Computed values

When Nb3Al3C5 in P63/mmc, no. 194 is calculated with DFT-r2SCAN, the D_calc is 5.668 g/cm3, the mean NN distance is 2.089 angstrom, the a is 3.256 angstrom, the unit cell dimension c is 26.79 angstrom and the average of the 6 shortest interatomic distances from the Nb site is 2.304 angstrom. We ran MACE-MPA-0 (machine-learned potential) on bismuth orthotantalate in C2/c, no. 15 and found that its ΔE relative to Cmmm is -107.7 meV/atom. When Ca3Cu2FeO6 in P4/mmm, no. 123 (+1% equibiaxial strain in (001)) is calculated with PET-OMat-S (machine-learned potential), the cell volume per atom is 12.4 A^3/atom. When Sn3SiO8 in R-3, no. 148 (+1% axial strain in the [11-20] direction) is calculated with DFT-r2SCAN, the a is 6.893 angstrom, the unit cell dimension c is 8.790 angstrom, the D_calc is 7.006 g/cm3, the mean NN distance is 1.904 angstrom, the minimum distance from Sn to its nearest neighbors is 2.002 angstrom and the maximum first-shell bond length around tin is 2.172 angstrom.